{"compound": "radium manganese oxide RaMn₂O₃", "space_group": "C2/m", "system": "Fe_Mn center, site fraction 1/12", "method": "HSE06", "theoretical HOMO-LUMO energy gap ΔEHL [eV]": 2.097, "net spin magnetic moment per cell [μB]": 1, "max. atomic spin moment ms [μB]": 4.264}
{"compound": "VS₂N₃Cl₂", "space_group": "P-1", "system": "neutral Vac_N center (next to 1 S and 1 V), supercell size: 32 atoms", "method": "rVV10", "theoretical HOMO-LUMO energy gap ΔEHL [eV]": 0.259}
{"compound": "calcium ruthenium oxide CaRu₂O₆", "space_group": "P-31m", "method": "HSE06", "theoretical HOMO-LUMO energy gap ΔEHL [eV]": 0.088}
{"compound": "ordered InP₀.₅Sb₀.₅", "space_group": "Pm", "method": "PBEsol", "theoretical HOMO-LUMO energy gap ΔEHL [eV]": 0.000}
{"compound": "Ag₂GeSTe₂", "space_group": "Cm", "method": "optPBE-vdW", "theoretical HOMO-LUMO energy gap ΔEHL [eV]": 0.000}
{"compound": "In₆P₃AsSb₂", "space_group": "Pm", "method": "r²SCAN", "theoretical HOMO-LUMO energy gap ΔEHL [eV]": 0.040}
{"compound": "ordered In₀.₃₇₅Ga₀.₁₂₅Al₀.₅As", "space_group": "Pm", "system": "neutral V_As center (site 8 of 8), supercell size: 32 atoms", "method": "HSE06", "theoretical HOMO-LUMO energy gap ΔEHL [eV]": 0.000}
{"compound": "Ag2HgGeS2Se2", "space_group": "Fmm2", "method": "AM05", "theoretical HOMO-LUMO energy gap ΔEHL [eV]": 0.000}
{"compound": "NiCN₂", "space_group": "Cmcm", "system": "P_N center, site fraction 1/16", "method": "HSE06", "theoretical HOMO-LUMO energy gap ΔEHL [eV]": 1.907, "max. atomic spin moment ms [μB]": 1.626}
{"compound": "In7AlP2As6", "space_group": "Pmm2", "system": "Sb substituting for P (next to 4 In), 1 in 4", "method": "SOGGA11", "theoretical HOMO-LUMO energy gap ΔEHL [eV]": 0.111}
{"compound": "AlGa₆N₃P₄", "space_group": "R3m", "system": "neutral N_P center (site 2 of 4), supercell size: 56 atoms", "method": "HSEsol", "theoretical HOMO-LUMO energy gap ΔEHL [eV]": 0.000}
{"compound": "chalcopyrite In₀.₅Ga₀.₅Sb", "system": "Si_In center, site fraction 1/8", "method": "r²SCAN+rVV10", "theoretical HOMO-LUMO energy gap ΔEHL [eV]": 0.000}